Calculated properties

DFT (r2SCAN) gives GaLi3Cs2O4 in #72 an isochoric specific heat at 298 K of 0.476 J/(g K). r2SCAN+rVV10 gives Te2SeO7 in #31 an isochoric specific heat at 298 K of 0.419 J/(g K). r2SCAN+U predicts that Mg2NiO3 in Immm has an isochoric specific heat at 298 K of 0.728 J/(g K). DFT (r2SCAN) gives Bi2Ba5O10 in #9 an isochoric specific heat at 298 K of 0.289 J/(g K). r2SCAN+U gives perovskite UKO3 an isochoric specific heat at 298 K of 0.334 J/(g K). r2SCAN+rVV10 gives Rb2Mn3Se4 in Ibam an isochoric specific heat at 298 K of 0.330 J/(g K). DFT (r2SCAN) predicts that CaFrBO3 in #198 has an isochoric specific heat at 298 K of 0.334 J/(g K). DFT (r2SCAN) predicts that ScAu3O6 in #2 has an isochoric specific heat at 298 K of 0.258 J/(g K). r2SCAN+U predicts that SrZnMnP2O8 in #2 has an isochoric specific heat at 298 K of 0.562 J/(g K). r2SCAN+U gives BiMn(BO3)2 in P-1 an isochoric specific heat at 298 K of 0.427 J/(g K). r2SCAN+rVV10 predicts that InSe3 in #1 has an isochoric specific heat at 298 K of 0.272 J/(g K). r2SCAN+U gives CoNiCa2Si4O12 in #5 an isochoric specific heat at 298 K of 0.669 J/(g K). r2SCAN+rVV10 predicts that In2Te3 in #109 has an isochoric specific heat at 298 K of 0.198 J/(g K). DFT (r2SCAN) predicts that SnBeAg2S4 in #82 has an isochoric specific heat at 298 K of 0.374 J/(g K). r2SCAN+U predicts that YCrGeO5 in Pbam has an isochoric specific heat at 298 K of 0.493 J/(g K). r2SCAN+U gives tavorite-type LiCoSO4F an isochoric specific heat at 298 K of 0.758 J/(g K). DFT (r2SCAN) predicts that ZnRbBP2O8 in #2 has an isochoric specific heat at 298 K of 0.573 J/(g K). DFT (r2SCAN) gives Ca4DyO10B3 in #8 an isochoric specific heat at 298 K of 0.598 J/(g K). DFT (r2SCAN) gives K3Lu(PO4)2 in P21/m an isochoric specific heat at 298 K of 0.524 J/(g K). r2SCAN+U predicts that CuCo2P2O8 in #2 has an isochoric specific heat at 298 K of 0.585 J/(g K). DFT (r2SCAN) predicts that Ag2Sr5O8 in #139 has an isochoric specific heat at 298 K of 0.407 J/(g K). r2SCAN+rVV10 gives Cs2TeI6 in #225 an isochoric specific heat at 298 K of 0.192 J/(g K). DFT (r2SCAN) predicts that YBiO4 in C2/c has an isochoric specific heat at 298 K of 0.328 J/(g K). DFT (r2SCAN) gives IrYSr3O6 in #167 an isochoric specific heat at 298 K of 0.357 J/(g K). r2SCAN+rVV10 gives CdAg2P2S6 in #15 an isochoric specific heat at 298 K of 0.411 J/(g K). DFT (r2SCAN) gives paratellurite (TeO2) an isochoric specific heat at 298 K of 0.373 J/(g K). DFT (r2SCAN) predicts that Han purple (CuBaSi2O6) in #142 has an isochoric specific heat at 298 K of 0.485 J/(g K). r2SCAN+rVV10 predicts that Mg2Cs3Cl7 in #139 has an isochoric specific heat at 298 K of 0.411 J/(g K). DFT (r2SCAN) predicts that AgSr3F7 in #63 has an isochoric specific heat at 298 K of 0.498 J/(g K). r2SCAN+rVV10 gives C4H10CdCl4F6N2 in #15 an isochoric specific heat at 298 K of 0.746 J/(g K). r2SCAN+rVV10 gives Cs3BP2 in C2/c an isochoric specific heat at 298 K of 0.284 J/(g K). r2SCAN+rVV10 predicts that Ba3In2P4 in C2/c has an isochoric specific heat at 298 K of 0.277 J/(g K).